DFT results

At the SevenNet-0 (machine-learned potential) level, Sr6CSeCl6 (space group P4/mmm, no. 123) (on the lattice of Sr6CTeCl6) shows a second-order elastic constant C44 of 11.10 GPa, a Poisson's ratio (Voigt–Reuss–Hill average) of 0.267, a polycrystalline P-wave velocity of 4.130 km s⁻¹, a transverse acoustic velocity v_T in polycrystalline form of 2.330 km s⁻¹ and a Debye temperature Θ_D from the average sound velocity of 244.1 K. According to MACE-MPA-0 (machine-learned potential), ZrNbFe2Ir2Ga2 (space group P-4m2, no. 115) has a second-order elastic constant C44 of 92.63 GPa, a Poisson's ratio (Voigt–Reuss–Hill average) of 0.367, a polycrystalline P-wave velocity of 4.700 km s⁻¹, a transverse acoustic velocity v_T in polycrystalline form of 2.156 km s⁻¹ and a Debye temperature Θ_D from the average sound velocity of 294.2 K. According to SevenNet-l3i5+D3(BJ) (machine-learned potential), Y2SSe2 (space group R3m, no. 160) (on the lattice of Bi2SSe2) has a second-order elastic constant C44 of 5.99 GPa and a Poisson's ratio (Voigt–Reuss–Hill average) of 0.304. According to SevenNet-0 (machine-learned potential), Sc4Ag2CuAl (space group R-3m, no. 166) has a second-order elastic constant C44 of 10.46 GPa, a Poisson's ratio (Voigt–Reuss–Hill average) of 0.419, a polycrystalline P-wave velocity of 4.280 km s⁻¹, a transverse acoustic velocity v_T in polycrystalline form of 1.599 km s⁻¹ and a Debye temperature Θ_D from the average sound velocity of 201.1 K. According to PET-MAD-S 1.6 (machine-learned potential), Ti3NbAl2N2 (space group P3m1, no. 156) has a second-order elastic constant C44 of 138.6 GPa, a Poisson's ratio (Voigt–Reuss–Hill average) of 0.192, a polycrystalline P-wave velocity of 7.799 km s⁻¹, a transverse acoustic velocity v_T in polycrystalline form of 4.817 km s⁻¹ and a Debye temperature Θ_D from the average sound velocity of 666.4 K. According to EAM (force field), Co3Pd2 (space group P4/mmm, no. 123) has a second-order elastic constant C44 of 96.45 GPa, a Poisson's ratio (Voigt–Reuss–Hill average) of 0.352, a polycrystalline P-wave velocity of 5.167 km s⁻¹, a transverse acoustic velocity v_T in polycrystalline form of 2.470 km s⁻¹ and a Debye temperature Θ_D from the average sound velocity of 353.7 K. According to PET-OMat-S (machine-learned potential), Ba2Pt2Pd2Sb3 (space group I-4m2, no. 119) has a second-order elastic constant C44 of 27.13 GPa, a Poisson's ratio (Voigt–Reuss–Hill average) of 0.353, a polycrystalline P-wave velocity of 3.462 km s⁻¹, a transverse acoustic velocity v_T in polycrystalline form of 1.650 km s⁻¹ and a Debye temperature Θ_D from the average sound velocity of 186.2 K. According to SevenNet-0 (machine-learned potential), Y2AsSb (space group P4/mmm) has a second-order elastic constant C44 of 15.89 GPa, a Poisson's ratio (Voigt–Reuss–Hill average) of 0.326, a polycrystalline P-wave velocity of 4.258 km s⁻¹, a transverse acoustic velocity v_T in polycrystalline form of 2.164 km s⁻¹ and a Debye temperature Θ_D from the average sound velocity of 238.9 K. According to PET-OMat-S (machine-learned potential), FeCoSn (space group P3m1, no. 156) has a second-order elastic constant C44 of 49.03 GPa, a Poisson's ratio (Voigt–Reuss–Hill average) of 0.331, a polycrystalline P-wave velocity of 4.798 km s⁻¹, a transverse acoustic velocity v_T in polycrystalline form of 2.413 km s⁻¹ and a Debye temperature Θ_D from the average sound velocity of 333.3 K. At the PET-MAD-S 1.6 (machine-learned potential) level, BaBi (space group P-6m2, no. 187) (remark: doubtful) shows a second-order elastic constant C44 of 18.30 GPa, a Poisson's ratio (Voigt–Reuss–Hill average) of 0.233, a polycrystalline P-wave velocity of 2.906 km s⁻¹, a transverse acoustic velocity v_T in polycrystalline form of 1.714 km s⁻¹ and a Debye temperature Θ_D from the average sound velocity of 159.0 K. According to PBEsol, AgHg2GaS4 (space group I-42m, no. 121) has a second-order elastic constant C44 of 24.68 GPa, a Poisson's ratio (Voigt–Reuss–Hill average) of 0.376, a polycrystalline P-wave velocity of 3.783 km s⁻¹, a transverse acoustic velocity v_T in polycrystalline form of 1.688 km s⁻¹ and a Debye temperature Θ_D from the average sound velocity of 198.4 K. According to MACE-MPA-0 (machine-learned potential), ZnCuSn2O6 (space group R3, no. 146) has a second-order elastic constant C44 of 43.38 GPa, a Poisson's ratio (Voigt–Reuss–Hill average) of 0.371, a polycrystalline P-wave velocity of 5.963 km s⁻¹, a transverse acoustic velocity v_T in polycrystalline form of 2.703 km s⁻¹ and a Debye temperature Θ_D from the average sound velocity of 400.3 K. At the PBEsol level, Cd2Zn2STe3 (space group R3m, no. 160) (on the lattice of Mg2Zn2STe3) shows a second-order elastic constant C44 of 15.70 GPa, a Poisson's ratio (Voigt–Reuss–Hill average) of 0.352, a polycrystalline P-wave velocity of 3.610 km s⁻¹, a transverse acoustic velocity v_T in polycrystalline form of 1.723 km s⁻¹ and a Debye temperature Θ_D from the average sound velocity of 190.0 K. According to PET-MAD-S 1.6 (machine-learned potential), InAl4BAs6 (space group P3m1, no. 156) has a second-order elastic constant C44 of 34.65 GPa, a Poisson's ratio (Voigt–Reuss–Hill average) of 0.268, a theoretical Vickers hardness (H_v, empirical model) of 5.810 GPa, a polycrystalline P-wave velocity of 5.347 km s⁻¹, a transverse acoustic velocity v_T in polycrystalline form of 3.011 km s⁻¹ and a Debye temperature Θ_D from the average sound velocity of 354.5 K. According to SevenNet-0 (machine-learned potential), Cd5S4Te (space group I-4, no. 82) has a second-order elastic constant C44 of 17.76 GPa, a Poisson's ratio (Voigt–Reuss–Hill average) of 0.376, a polycrystalline P-wave velocity of 3.560 km s⁻¹, a transverse acoustic velocity v_T in polycrystalline form of 1.589 km s⁻¹ and a Debye temperature Θ_D from the average sound velocity of 175.8 K. At the MACE-MPA-0 (machine-learned potential) level, LuBiO3 (space group R3c) shows a second-order elastic constant C44 of 36.81 GPa, a Poisson's ratio (Voigt–Reuss–Hill average) of 0.313, a polycrystalline P-wave velocity of 3.740 km s⁻¹, a transverse acoustic velocity v_T in polycrystalline form of 1.952 km s⁻¹ and a Debye temperature Θ_D from the average sound velocity of 261.5 K. At the SevenNet-0 (machine-learned potential) level, FeCoPt6 (space group I4/mmm, no. 139) shows a second-order elastic constant C44 of 55.56 GPa, a Poisson's ratio (Voigt–Reuss–Hill average) of 0.342, a polycrystalline P-wave velocity of 3.512 km s⁻¹, a transverse acoustic velocity v_T in polycrystalline form of 1.720 km s⁻¹ and a Debye temperature Θ_D from the average sound velocity of 235.4 K. According to PET-OMat-S (machine-learned potential), Co3Al2Si (space group P-3m1, no. 164) has a second-order elastic constant C44 of 66.35 GPa, a Poisson's ratio (Voigt–Reuss–Hill average) of 0.321, a polycrystalline P-wave velocity of 6.727 km s⁻¹, a transverse acoustic velocity v_T in polycrystalline form of 3.457 km s⁻¹ and a Debye temperature Θ_D from the average sound velocity of 514.5 K. At the PET-OMat-S (machine-learned potential) level, Mg2Fe3Al (space group R-3m, no. 166) shows a second-order elastic constant C44 of 54.28 GPa, a Poisson's ratio (Voigt–Reuss–Hill average) of 0.239, a polycrystalline P-wave velocity of 6.012 km s⁻¹, a transverse acoustic velocity v_T in polycrystalline form of 3.521 km s⁻¹ and a Debye temperature Θ_D from the average sound velocity of 474.9 K. At the PBEsol level, BaRhO6Br (space group P312, no. 149) (on the lattice of BaRhO6I) shows a second-order elastic constant C44 of 31.17 GPa, a Poisson's ratio (Voigt–Reuss–Hill average) of 0.272, a polycrystalline P-wave velocity of 4.927 km s⁻¹, a transverse acoustic velocity v_T in polycrystalline form of 2.757 km s⁻¹ and a Debye temperature Θ_D from the average sound velocity of 366.1 K. At the PET-OMat-S (machine-learned potential) level, Ta2MoAl8Ni (space group P3m1, no. 156) shows a second-order elastic constant C44 of 57.54 GPa, a Poisson's ratio (Voigt–Reuss–Hill average) of 0.269, a polycrystalline P-wave velocity of 5.886 km s⁻¹, a transverse acoustic velocity v_T in polycrystalline form of 3.309 km s⁻¹ and a Debye temperature Θ_D from the average sound velocity of 442.9 K. At the MACE-MPA-0 (machine-learned potential) level, YTiZr6Cu4 (space group I4mm, no. 107) shows a second-order elastic constant C44 of 33.53 GPa, a Poisson's ratio (Voigt–Reuss–Hill average) of 0.351, a polycrystalline P-wave velocity of 4.519 km s⁻¹, a transverse acoustic velocity v_T in polycrystalline form of 2.166 km s⁻¹ and a Debye temperature Θ_D from the average sound velocity of 269.0 K. According to PET-MAD-S 1.6 (machine-learned potential), CuIn3As2Se2 (space group P-4m2) has a second-order elastic constant C44 of 34.11 GPa, a Poisson's ratio (Voigt–Reuss–Hill average) of 0.313, a polycrystalline P-wave velocity of 3.987 km s⁻¹, a transverse acoustic velocity v_T in polycrystalline form of 2.081 km s⁻¹ and a Debye temperature Θ_D from the average sound velocity of 232.7 K. According to r²SCAN, In8N7Sb (space group P-4m2) has a second-order elastic constant C44 of 63.57 GPa, a Poisson's ratio (Voigt–Reuss–Hill average) of 0.328, a theoretical Vickers hardness (H_v, empirical model) of 6.698 GPa, a polycrystalline P-wave velocity of 5.053 km s⁻¹, a transverse acoustic velocity v_T in polycrystalline form of 2.556 km s⁻¹ and a Debye temperature Θ_D from the average sound velocity of 329.2 K. According to r²SCAN, CeNiPb (space group P6_3/mmc, no. 194) has a second-order elastic constant C44 of 42.75 GPa and a Poisson's ratio (Voigt–Reuss–Hill average) of 0.429. At the PET-OMat-S (machine-learned potential) level, TaAuGa2 (space group P4/mmm) shows a second-order elastic constant C44 of 51.71 GPa, a Poisson's ratio (Voigt–Reuss–Hill average) of 0.371, a polycrystalline P-wave velocity of 3.869 km s⁻¹, a transverse acoustic velocity v_T in polycrystalline form of 1.750 km s⁻¹ and a Debye temperature Θ_D from the average sound velocity of 230.3 K. At the MACE-MPA-0 (machine-learned potential) level, NaAg2YCl6 (space group R3, no. 146) shows a second-order elastic constant C44 of 6.30 GPa, a Poisson's ratio (Voigt–Reuss–Hill average) of 0.384, a polycrystalline P-wave velocity of 3.229 km s⁻¹, a transverse acoustic velocity v_T in polycrystalline form of 1.404 km s⁻¹ and a Debye temperature Θ_D from the average sound velocity of 158.6 K. At the MACE-MPA-0 (machine-learned potential) level, SrLaRu2Ge2 (space group P4mm, no. 99) shows a second-order elastic constant C44 of 26.54 GPa, a Poisson's ratio (Voigt–Reuss–Hill average) of 0.223, a polycrystalline P-wave velocity of 3.823 km s⁻¹, a transverse acoustic velocity v_T in polycrystalline form of 2.282 km s⁻¹ and a Debye temperature Θ_D from the average sound velocity of 264.6 K. At the PET-OMat-S (machine-learned potential) level, Sr2IrCu (space group R3m, no. 160) shows a second-order elastic constant C44 of 13.07 GPa, a Poisson's ratio (Voigt–Reuss–Hill average) of 0.279, a polycrystalline P-wave velocity of 3.274 km s⁻¹, a transverse acoustic velocity v_T in polycrystalline form of 1.814 km s⁻¹ and a Debye temperature Θ_D from the average sound velocity of 191.5 K. At the SevenNet-0 (machine-learned potential) level, Hf4FeAl2O (space group P-3m1, no. 164) shows a second-order elastic constant C44 of 39.17 GPa, a Poisson's ratio (Voigt–Reuss–Hill average) of 0.401, a polycrystalline P-wave velocity of 4.060 km s⁻¹, a transverse acoustic velocity v_T in polycrystalline form of 1.648 km s⁻¹ and a Debye temperature Θ_D from the average sound velocity of 215.4 K. According to PET-MAD-S 1.6 (machine-learned potential), Cd3ZnSe4 (space group R3m, no. 160) has a second-order elastic constant C44 of 15.55 GPa, a Poisson's ratio (Voigt–Reuss–Hill average) of 0.344, a polycrystalline P-wave velocity of 3.680 km s⁻¹, a transverse acoustic velocity v_T in polycrystalline form of 1.796 km s⁻¹ and a Debye temperature Θ_D from the average sound velocity of 199.6 K. At the PET-OMat-S (machine-learned potential) level, Rh2ZnAuBi8 (space group I4/mmm, no. 139) shows a second-order elastic constant C44 of 6.60 GPa, a Poisson's ratio (Voigt–Reuss–Hill average) of 0.402, a polycrystalline P-wave velocity of 2.695 km s⁻¹, a transverse acoustic velocity v_T in polycrystalline form of 1.089 km s⁻¹ and a Debye temperature Θ_D from the average sound velocity of 121.8 K.